Calculated properties

1. LiBa4Sb3O12 (Im-3m): DFT (r2SCAN) electron DOS effective mass 0.39 m_e, N_c at 300 K 6.1e+18 per cm³, CB1–CB2 separation 3.06 eV, m_h* 2.4 m_e, m_dh* 6.1 m_e, 300 K effective density of valence-band states N_V 3.8e+20 per cm³
2. Sr2GdCu2IrO8 (P4/mmm): DFT (r2SCAN) absolute local spin moment on Gd including SOC 6.86 μ_B, absolute local spin moment on Cu including SOC 0.47 μ_B